With HISS, we obtain for a Si dangling bond (backed by two O and one Si) with As in place of the Si near the interface of SiO2 on Si(110) (a-SiO2 side of interface 1, d = 1.4 Å) (remark: one site in one model; not checked against measurements) a passivation reaction energy (negative if exothermic) exchanging atoms with grey As and Si (Fermi level at mid-gap of Si) of 1.35 eV.